Computed values

NaCl-type indium(III) phosphide, In_P⁰ center, In-rich case, periodic cell with 32 atoms by PBE+D3(BJ) (remark: doubtful: it includes the strain energy of another functional's geometry) => defect formation energy 0.38 eV
NaBO2 (P21/c) by SevenNet-l3i5 (machine-learned potential) => Debye temperature (elastic) 418.6 K
Hf2SnSiO8 (P-1) by HSE06@PBE => calculated E_gap 4.82 eV
PbZnO2 (P4/nmm), Pb_Zn⁰ center, 32-atom supercell, elemental reference states by PBEsol => defect formation energy 1.31 eV